Simulation summary

formula; case; theory; remark; Q_Bader of Cu (ground state) [e]; final-state Bader charge of Cu, including the core-hole charge [e]
bare Cu(111); "surface Cu atom (bonded to 9 Cu, and to S of the adsorbate; 0.1 Å above the adsorbate-free surface's top heavy atom; one of 2 alike) beside the adsorbed product of the step EtSH → SEt* + H* (EtSH dissociates at a bond to H), coverage 1.14 per nm²"; r2SCAN on r2SCAN+rVV10 geometries; the product may have lower forms; 0.11; 0.61